Computed values

PrCuSi (P63/mmc) by r²SCAN -> spin polarisation of the current, negative for the minority spin 0.00 %, lowest plasma frequency of any direction 1.59 eV, highest plasma frequency of any direction 3.32 eV, resistivity times mean free path 28.2 10⁻¹⁶ Ω m², resistivity times mean free path, along the best axis 22.1 10⁻¹⁶ Ω m², resistivity times mean free path, along the worst axis 63.9 10⁻¹⁶ Ω m²
UCoGa (P-62m) by r²SCAN -> spin polarisation of the current, negative for the minority spin -68 %, lowest plasma frequency of any direction 2.13 eV, highest plasma frequency of any direction 3.22 eV, resistivity times mean free path 22.9 10⁻¹⁶ Ω m², resistivity times mean free path, along the best axis 14.8 10⁻¹⁶ Ω m², resistivity times mean free path, along the worst axis 31.6 10⁻¹⁶ Ω m²
tetragonal MnIr4 (I4/m) by r²SCAN -> spin polarisation of the current, negative for the minority spin 0.00 %, lowest plasma frequency of any direction 3.70 eV, highest plasma frequency of any direction 4.12 eV, resistivity times mean free path 11.6 10⁻¹⁶ Ω m², resistivity times mean free path, along the best axis 9.7 10⁻¹⁶ Ω m², resistivity times mean free path, along the worst axis 12.8 10⁻¹⁶ Ω m²
tetragonal Co4Al3Si (P4/mmm) by r²SCAN -> spin polarisation of the current, negative for the minority spin 33 %, lowest plasma frequency of any direction 4.40 eV, highest plasma frequency of any direction 4.59 eV, resistivity times mean free path 14.3 10⁻¹⁶ Ω m², resistivity times mean free path, along the best axis 14.3 10⁻¹⁶ Ω m², resistivity times mean free path, along the worst axis 14.4 10⁻¹⁶ Ω m²
hexagonal GdPd2Al3 (P6/mmm) by r²SCAN -> spin polarisation of the current, negative for the minority spin 0.00 %, lowest plasma frequency of any direction 4.76 eV, highest plasma frequency of any direction 5.05 eV, resistivity times mean free path 14.5 10⁻¹⁶ Ω m², resistivity times mean free path, along the best axis 14.1 10⁻¹⁶ Ω m², resistivity times mean free path, along the worst axis 15.3 10⁻¹⁶ Ω m²
tetragonal Lu2NiAg (P4/mmm) by r²SCAN -> spin polarisation of the current, negative for the minority spin 0.00 %, lowest plasma frequency of any direction 5.49 eV, highest plasma frequency of any direction 5.78 eV, resistivity times mean free path 10.0 10⁻¹⁶ Ω m², resistivity times mean free path, along the best axis 9.6 10⁻¹⁶ Ω m², resistivity times mean free path, along the worst axis 11.0 10⁻¹⁶ Ω m²
Y2CoAl8 (P4/mmm) by r²SCAN -> spin polarisation of the current, negative for the minority spin 0.00 %, lowest plasma frequency of any direction 2.74 eV, highest plasma frequency of any direction 5.16 eV, resistivity times mean free path 17.7 10⁻¹⁶ Ω m², resistivity times mean free path, along the best axis 13.8 10⁻¹⁶ Ω m², resistivity times mean free path, along the worst axis 40.3 10⁻¹⁶ Ω m²
tetragonal NiCuZn2 (P4/mmm) by r²SCAN -> spin polarisation of the current, negative for the minority spin 0.00 %, lowest plasma frequency of any direction 6.60 eV, highest plasma frequency of any direction 8.75 eV, resistivity times mean free path 8.2 10⁻¹⁶ Ω m², resistivity times mean free path, along the best axis 6.6 10⁻¹⁶ Ω m², resistivity times mean free path, along the worst axis 9.3 10⁻¹⁶ Ω m²